Relaxed structures from a DFT study of C on Ga's site at the As core of the perfect 60° dislocation in GaAs (F-43m)

They can include metastable forms and reference structures, such as a clean host or a free molecule. Learned potentials proposed many of the starting structures, and made any amorphous part.

The defect in the dipole's cell (As288CGa287, charge +1, net moment 0.4 μB), relaxed in r2SCAN:
576
Lattice="18.9511 -19.7375 -0.8986 22.6495 19.7375 0.508 0 0 16.0337" pbc="T T T"
As 24.825 -0.435 -0.222
As 23.017 -3.709 0.026
Ga 18.324 -2.88 0.016
Ga 25.326 -2.873 0.021
Ga 23.184 -6.173 0.149
As 20.646 -16.858 0.205
Ga 23.025 -16.023 0.196
As 23.189 -13.557 0.232
Ga 25.554 -12.769 0.242
As 25.609 -10.278 0.229
Ga 20.93 -9.45 0.227
As 20.876 -6.989 0.175
As 27.963 -6.933 0.208
Ga 16.27 -6.181 0.244
As 16.086 -3.741 0.164
As 30.342 -3.443 0.191
As 11.576 -0.36 0.195
Ga 16.123 -16.034 0.264
As 16.277 -13.579 0.327
Ga 18.58 -12.735 0.265
As 18.624 -10.278 0.273
Ga 27.96 -9.455 0.266
Ga 30.304 -6.003 0.272
Ga 14.072 -9.473 0.388
As 14.015 -7.051 0.397
Ga 11.768 -2.866 0.39
As 11.788 -10.281 0.513
Ga 32.881 -2.745 0.492
Ga 9.521 -6.268 0.624
As 7.208 -6.998 0.722
As 9.569 -3.861 0.742
As 40.432 -0.437 0.66
As 33.506 -0.321 0.735
Ga 35.916 0.443 0.69
As 36.462 2.869 0.836
Ga 5.202 -2.852 0.859
As 5.77 -0.442 1.042
Ga 8.21 0.308 1.006
Ga 1.204 0.442 1.042
Ga 32.141 3.972 1.007
Ga 34.446 7.05 0.96
As 8.81 2.727 1.117
As 29.905 3.111 1.146
As 32.134 6.361 1.061
Ga 11.355 3.274 1.215
As 11.332 5.896 1.207
Ga 27.574 7.093 1.24
Ga 29.839 10.322 1.162
Ga 13.639 6.881 1.316
As 13.656 9.412 1.267
As 27.545 9.518 1.256
Ga 15.999 10.251 1.344
Ga 22.977 10.279 1.347
Ga 25.344 13.593 1.333
Ga 25.453 3.747 1.414
As 18.399 6.129 1.406
As 25.324 6.196 1.353
Ga 20.707 6.971 1.4
As 20.671 9.434 1.373
As 16.065 12.744 1.351
As 23.038 12.737 1.376
Ga 18.425 13.547 1.393
As 25.529 16.045 1.411
As 16.25 2.776 1.467
As 23.217 2.86 1.507
Ga 18.546 3.661 1.49
As 18.627 16.015 1.455
Ga 21.002 16.861 1.461
As 14.46 -0.663 1.563
Ga 16.644 0.317 1.725
Ga 23.621 0.418 1.738
As 21.361 -0.441 1.762
As 28.277 -0.361 1.777
As 19.518 -3.714 2.043
Ga 21.796 -2.882 2
As 26.609 -3.662 2.069
Ga 28.954 -2.776 2.123
Ga 30.272 0.903 2.066
Ga 19.536 -16.019 2.216
Ga 22.04 -12.731 2.237
As 22.094 -10.266 2.232
Ga 24.425 -9.454 2.223
As 17.423 -7.01 2.248
As 24.392 -6.978 2.168
Ga 19.702 -6.168 2.174
Ga 26.721 -6.144 2.187
Ga 15.001 -2.933 2.217
As 17.201 -16.882 2.255
As 19.709 -13.56 2.262
Ga 15.183 -12.725 2.345
As 29.127 -10.355 2.277
Ga 17.486 -9.455 2.284
As 31.48 -6.903 2.304
As 15.201 -10.29 2.378
Ga 12.875 -6.244 2.412
Ga 33.857 -6.133 2.449
As 12.783 -3.832 2.392
Ga 10.641 -9.503 2.534
As 34.019 -3.645 2.503
As 10.62 -7.103 2.596
Ga 36.455 -2.867 2.565
Ga 6.091 -6.194 2.748
As 36.973 -0.434 2.683
Ga 39.355 0.42 2.671
As 6.188 -3.765 2.845
Ga 8.489 -3.065 2.787
Ga 32.575 0.729 2.782
Ga 35.464 3.792 2.859
As 35.541 6.215 2.943
As 2.3 -0.412 3.03
Ga 4.691 0.433 3.046
As 33.174 3.086 2.979
As 9.111 -0.711 3.062
As 5.21 2.865 3.093
Ga 7.655 3.619 3.122
As 7.762 6.106 3.147
Ga 31 7.124 3.086
As 30.97 9.527 3.144
Ga 28.765 3.907 3.167
As 28.722 6.316 3.227
Ga 10.157 6.836 3.195
Ga 12.489 10.299 3.248
As 12.687 2.642 3.284
As 14.879 6.104 3.346
As 24.12 9.458 3.344
Ga 26.402 10.313 3.274
As 26.441 12.749 3.322
Ga 13.229 0.171 3.44
As 26.602 2.913 3.425
Ga 14.985 3.618 3.406
As 21.884 6.156 3.41
Ga 17.205 6.954 3.394
Ga 24.164 7.008 3.359
As 17.182 9.433 3.358
Ga 19.511 10.258 3.377
As 19.579 12.725 3.394
Ga 21.909 13.564 3.388
Ga 24.451 16.893 3.428
As 19.767 2.847 3.522
Ga 22.041 3.699 3.493
As 22.113 16.023 3.453
Ga 20.171 0.403 3.737
Ga 27.047 0.495 3.729
As 17.918 -0.459 3.763
As 24.825 -0.435 3.787
As 23.018 -3.708 4.034
Ga 18.36 -2.886 4.045
Ga 25.327 -2.874 4.03
As 20.647 -16.855 4.211
Ga 23.027 -16.024 4.201
As 23.191 -13.557 4.238
Ga 25.557 -12.767 4.247
As 25.609 -10.277 4.235
Ga 20.93 -9.45 4.236
As 20.877 -6.989 4.185
As 27.963 -6.934 4.211
Ga 23.185 -6.172 4.158
As 16.141 -3.793 4.194
As 30.34 -3.443 4.199
Ga 16.122 -16.034 4.272
As 16.277 -13.579 4.335
Ga 18.58 -12.737 4.275
As 18.625 -10.281 4.286
Ga 27.961 -9.459 4.264
Ga 16.287 -6.22 4.273
Ga 30.304 -6.002 4.277
Ga 14.07 -9.474 4.395
As 14.016 -7.052 4.4
Ga 11.667 -3.027 4.413
As 11.185 -0.65 4.392
As 11.785 -10.28 4.517
Ga 32.881 -2.745 4.5
Ga 9.481 -6.36 4.629
As 7.169 -7.045 4.731
As 40.44 -0.435 4.662
As 33.505 -0.321 4.743
Ga 35.915 0.443 4.698
As 9.484 -3.979 4.75
As 36.461 2.869 4.844
Ga 5.19 -2.852 4.872
Ga 8.167 0.34 5.038
Ga 1.215 0.443 5.038
Ga 32.141 3.971 5.014
Ga 34.445 7.051 4.967
As 5.739 -0.439 5.06
As 8.831 2.75 5.127
As 32.132 6.361 5.068
As 29.905 3.109 5.153
Ga 11.368 3.433 5.233
As 11.323 5.984 5.239
Ga 27.565 7.077 5.248
Ga 29.819 10.286 5.171
Ga 13.654 6.913 5.323
As 13.661 9.435 5.277
As 27.527 9.498 5.264
Ga 25.342 13.592 5.342
Ga 25.449 3.742 5.422
As 18.407 6.146 5.412
As 25.316 6.187 5.36
Ga 20.713 6.979 5.409
As 20.674 9.441 5.381
Ga 16.005 10.265 5.352
Ga 22.979 10.281 5.355
As 23.037 12.739 5.383
As 16.069 12.754 5.359
Ga 18.43 13.553 5.4
As 25.52 16.044 5.42
As 16.254 2.824 5.462
As 23.213 2.856 5.514
Ga 18.555 3.68 5.497
As 18.63 16.019 5.462
Ga 21.006 16.864 5.465
As 14.466 -0.556 5.613
Ga 16.691 0.378 5.711
As 21.374 -0.444 5.783
As 28.272 -0.361 5.79
Ga 23.629 0.417 5.754
Ga 21.811 -2.883 6.018
As 19.536 -3.718 6.069
As 26.607 -3.663 6.079
Ga 14.947 -2.932 6.143
Ga 28.953 -2.776 6.133
Ga 30.269 0.901 6.078
Ga 19.535 -16.017 6.224
Ga 22.04 -12.73 6.244
As 22.093 -10.264 6.243
Ga 24.425 -9.452 6.232
As 24.39 -6.976 6.178
Ga 19.708 -6.173 6.189
Ga 26.722 -6.146 6.195
As 17.201 -16.881 6.263
As 19.709 -13.556 6.274
As 29.123 -10.324 6.292
Ga 17.49 -9.465 6.304
As 17.432 -7.023 6.277
As 31.482 -6.892 6.313
Ga 15.182 -12.727 6.353
As 15.201 -10.292 6.385
Ga 12.878 -6.267 6.425
As 12.755 -3.857 6.409
Ga 10.641 -9.518 6.547
Ga 33.86 -6.127 6.459
As 34.022 -3.641 6.511
As 10.617 -7.12 6.606
Ga 36.46 -2.864 6.573
As 36.977 -0.432 6.69
Ga 39.36 0.42 6.676
Ga 6.08 -6.204 6.758
Ga 8.472 -3.086 6.791
Ga 32.574 0.728 6.791
As 6.17 -3.773 6.857
Ga 35.463 3.792 6.867
As 2.283 -0.413 7.04
As 33.173 3.085 6.988
As 35.54 6.215 6.95
As 9.066 -0.72 7.077
Ga 4.662 0.438 7.058
As 5.206 2.866 7.1
Ga 7.652 3.623 7.124
Ga 30.998 7.117 7.096
Ga 28.764 3.903 7.175
As 7.76 6.113 7.156
As 28.719 6.31 7.235
Ga 10.14 6.887 7.217
As 30.967 9.518 7.153
As 12.67 2.702 7.289
Ga 12.492 10.314 7.259
Ga 26.398 10.307 7.284
As 26.432 12.743 7.332
As 26.6 2.91 7.433
Ga 14.99 3.635 7.416
As 14.881 6.119 7.354
As 21.885 6.157 7.419
Ga 17.209 6.964 7.401
Ga 24.164 7.006 7.368
As 17.184 9.441 7.366
As 24.117 9.456 7.354
Ga 19.513 10.261 7.385
As 19.578 12.728 7.402
Ga 21.908 13.564 7.397
Ga 24.443 16.891 7.437
Ga 13.155 0.239 7.473
As 19.767 2.854 7.53
Ga 22.042 3.701 7.502
As 22.107 16.023 7.461
Ga 20.166 0.409 7.745
Ga 27.042 0.493 7.744
As 17.905 -0.443 7.768
As 24.819 -0.437 7.807
Ga 18.343 -2.876 8.044
Ga 25.328 -2.875 8.044
As 23.018 -3.707 8.055
As 20.644 -16.858 8.218
Ga 23.021 -16.022 8.206
As 23.189 -13.555 8.246
As 25.609 -10.273 8.244
Ga 20.929 -9.449 8.249
As 20.875 -6.987 8.204
As 27.964 -6.928 8.224
Ga 23.184 -6.172 8.172
As 16.104 -3.745 8.166
As 30.343 -3.441 8.208
Ga 16.124 -16.033 8.281
As 16.277 -13.577 8.345
Ga 25.553 -12.762 8.255
Ga 18.58 -12.733 8.291
As 18.622 -10.274 8.309
Ga 27.958 -9.448 8.281
Ga 16.272 -6.186 8.273
Ga 30.306 -6 8.289
Ga 14.073 -9.48 8.405
As 14.017 -7.059 8.413
Ga 11.649 -3.017 8.424
As 11.137 -0.645 8.41
As 11.787 -10.286 8.529
Ga 32.883 -2.743 8.51
Ga 9.477 -6.364 8.634
As 7.165 -7.048 8.739
As 40.434 -0.436 8.673
Ga 35.919 0.444 8.707
As 9.473 -3.983 8.758
As 33.508 -0.32 8.752
Ga 5.174 -2.855 8.882
As 36.462 2.871 8.853
Ga 32.141 3.97 9.024
Ga 34.446 7.046 8.977
As 5.708 -0.438 9.069
Ga 8.128 0.332 9.055
Ga 1.204 0.442 9.05
As 8.815 2.746 9.131
As 32.133 6.359 9.078
As 29.905 3.109 9.163
Ga 11.341 3.466 9.229
As 11.313 6.008 9.245
Ga 29.817 10.282 9.179
Ga 13.651 6.924 9.329
Ga 27.564 7.075 9.257
As 13.661 9.443 9.286
As 27.525 9.495 9.273
Ga 25.45 3.739 9.431
As 18.408 6.152 9.42
As 25.315 6.185 9.37
Ga 20.715 6.98 9.418
As 20.673 9.442 9.39
Ga 16.007 10.268 9.361
Ga 22.977 10.28 9.365
As 23.033 12.738 9.393
As 16.07 12.756 9.368
Ga 18.431 13.554 9.41
Ga 25.336 13.59 9.352
As 25.509 16.042 9.429
As 16.251 2.837 9.469
As 23.213 2.856 9.522
Ga 18.555 3.687 9.504
As 18.63 16.02 9.472
Ga 21.006 16.863 9.477
As 14.444 -0.527 9.623
Ga 16.675 0.393 9.717
As 21.34 -0.438 9.806
As 28.278 -0.362 9.797
Ga 23.608 0.415 9.769
Ga 21.79 -2.877 10.028
As 19.506 -3.703 10.08
As 26.612 -3.662 10.09
Ga 14.935 -2.904 10.145
Ga 28.957 -2.777 10.143
Ga 30.273 0.902 10.085
Ga 19.537 -16.022 10.234
Ga 24.428 -9.455 10.243
As 24.394 -6.979 10.188
Ga 19.694 -6.16 10.2
Ga 26.724 -6.144 10.207
As 17.202 -16.883 10.273
As 19.712 -13.563 10.282
Ga 22.042 -12.733 10.254
As 22.096 -10.267 10.252
As 29.121 -10.329 10.306
Ga 17.478 -9.431 10.318
As 17.405 -6.973 10.298
As 31.482 -6.898 10.325
Ga 15.184 -12.723 10.364
As 15.2 -10.287 10.399
Ga 12.873 -6.265 10.429
As 12.756 -3.855 10.404
Ga 33.859 -6.13 10.47
As 34.022 -3.643 10.521
Ga 10.642 -9.516 10.556
As 10.615 -7.118 10.613
Ga 36.458 -2.866 10.583
As 36.977 -0.433 10.7
Ga 39.359 0.419 10.688
Ga 6.076 -6.207 10.766
Ga 8.453 -3.093 10.796
Ga 32.577 0.729 10.8
As 6.155 -3.778 10.865
Ga 35.464 3.794 10.877
As 33.174 3.087 10.998
As 35.542 6.218 10.963
As 9.005 -0.724 11.095
As 2.272 -0.413 11.052
Ga 4.646 0.442 11.07
As 5.196 2.868 11.107
Ga 7.635 3.629 11.12
Ga 30.999 7.118 11.105
Ga 28.764 3.904 11.185
As 7.754 6.116 11.164
As 28.72 6.312 11.244
Ga 10.136 6.88 11.235
As 30.968 9.52 11.162
As 12.649 2.739 11.271
Ga 12.491 10.306 11.274
Ga 26.396 10.305 11.293
As 26.429 12.741 11.341
As 26.601 2.911 11.442
Ga 14.98 3.651 11.415
As 14.879 6.129 11.36
As 21.883 6.155 11.429
Ga 17.21 6.965 11.409
Ga 24.162 7.004 11.378
As 17.183 9.441 11.376
As 24.115 9.454 11.363
Ga 19.513 10.261 11.395
As 19.578 12.727 11.413
Ga 21.908 13.564 11.408
Ga 13.114 0.301 11.464
As 19.768 2.857 11.533
Ga 22.045 3.698 11.509
As 22.108 16.023 11.474
Ga 24.444 16.89 11.452
Ga 27.047 0.494 11.748
As 17.821 -0.428 11.813
As 24.825 -0.437 11.807
Ga 20.113 0.41 11.774
Ga 25.326 -2.875 12.049
As 23.017 -3.709 12.054
Ga 18.315 -2.857 12.061
As 20.645 -16.859 12.231
Ga 23.024 -16.024 12.222
As 20.876 -6.988 12.203
As 27.965 -6.931 12.235
Ga 23.185 -6.173 12.176
As 16.048 -3.649 12.224
As 30.343 -3.443 12.218
Ga 16.124 -16.035 12.29
As 23.19 -13.558 12.257
Ga 25.554 -12.768 12.269
Ga 18.58 -12.736 12.292
As 18.625 -10.278 12.303
As 25.61 -10.278 12.256
Ga 27.959 -9.453 12.295
Ga 20.931 -9.449 12.254
Ga 16.243 -6.121 12.305
Ga 30.306 -6.002 12.299
As 16.278 -13.579 12.353
Ga 14.073 -9.468 12.417
As 14.008 -7.042 12.426
Ga 11.643 -3.006 12.404
As 11.105 -0.638 12.354
As 11.787 -10.275 12.542
Ga 32.883 -2.744 12.519
Ga 9.482 -6.357 12.644
As 7.171 -7.042 12.746
As 40.434 -0.437 12.685
Ga 35.918 0.443 12.716
As 9.477 -3.974 12.758
As 33.507 -0.321 12.761
Ga 5.184 -2.854 12.901
As 36.462 2.869 12.861
Ga 32.142 3.974 13.033
Ga 34.447 7.055 12.988
As 5.691 -0.434 13.081
Ga 8.105 0.322 13.101
Ga 1.206 0.441 13.068
As 8.785 2.741 13.125
As 32.135 6.364 13.087
As 29.906 3.113 13.172
Ga 11.293 3.424 13.211
Ga 29.82 10.288 13.188
As 11.308 5.976 13.263
Ga 13.644 6.895 13.347
Ga 27.566 7.078 13.266
As 13.657 9.422 13.3
As 27.528 9.499 13.281
Ga 25.45 3.741 13.44
As 18.406 6.149 13.43
As 25.317 6.188 13.378
Ga 20.714 6.98 13.429
As 20.673 9.441 13.4
Ga 16.001 10.255 13.374
Ga 22.979 10.28 13.376
As 16.067 12.747 13.379
As 23.036 12.737 13.404
Ga 18.427 13.549 13.42
Ga 25.341 13.591 13.364
As 25.517 16.042 13.444
As 16.271 2.853 13.456
As 23.213 2.857 13.531
Ga 18.578 3.689 13.512
As 18.628 16.016 13.482
Ga 21.003 16.861 13.488
As 21.358 -0.443 13.792
As 28.278 -0.361 13.803
As 14.171 -0.334 13.795
Ga 16.566 0.42 13.784
Ga 23.618 0.418 13.765
Ga 21.794 -2.884 14.028
As 19.515 -3.712 14.071
As 26.61 -3.662 14.096
Ga 28.955 -2.776 14.15
Ga 30.272 0.904 14.092
Ga 19.537 -16.02 14.242
As 24.393 -6.979 14.194
Ga 19.7 -6.166 14.199
Ga 26.723 -6.144 14.215
Ga 14.861 -2.81 14.246
As 17.201 -16.883 14.281
As 19.71 -13.561 14.288
Ga 22.04 -12.732 14.262
As 22.095 -10.267 14.258
As 29.123 -10.341 14.316
Ga 24.427 -9.455 14.251
Ga 17.483 -9.448 14.309
As 17.417 -6.998 14.274
As 31.48 -6.901 14.333
Ga 15.183 -12.725 14.37
As 15.201 -10.289 14.404
Ga 12.873 -6.255 14.447
As 12.725 -3.838 14.407
Ga 33.857 -6.132 14.478
As 34.02 -3.645 14.529
Ga 10.642 -9.502 14.569
As 10.616 -7.1 14.63
Ga 36.457 -2.867 14.591
As 36.975 -0.434 14.709
Ga 39.357 0.419 14.698
Ga 6.105 -6.175 14.775
Ga 8.537 -3.004 14.802
Ga 32.576 0.729 14.808
As 6.227 -3.739 14.871
Ga 35.464 3.793 14.884
C 12.86 0.5 15.029
As 33.174 3.086 15.005
As 35.542 6.216 14.969
As 9.226 -0.644 15.061
As 2.279 -0.415 15.068
Ga 4.658 0.437 15.095
As 5.203 2.865 15.122
Ga 7.649 3.621 15.141
Ga 31.001 7.125 15.115
As 12.667 2.473 15.184
Ga 28.765 3.909 15.193
As 7.759 6.108 15.177
As 30.971 9.528 15.171
As 28.722 6.317 15.253
Ga 10.145 6.862 15.255
Ga 12.49 10.302 15.282
Ga 26.408 10.32 15.302
Ga 15.009 3.531 15.434
As 14.845 6.038 15.374
As 21.887 6.158 15.437
Ga 17.183 6.918 15.422
Ga 24.167 7.01 15.386
As 17.168 9.407 15.385
As 24.125 9.462 15.371
Ga 19.5 10.243 15.404
As 19.571 12.714 15.421
As 26.453 12.759 15.35
Ga 21.902 13.557 15.417
As 19.769 2.852 15.547
As 26.602 2.914 15.45
Ga 22.044 3.7 15.521
As 22.105 16.018 15.483
Ga 24.442 16.888 15.462
Ga 20.146 0.404 15.749
As 17.878 -0.445 15.778
Ga 27.047 0.496 15.755
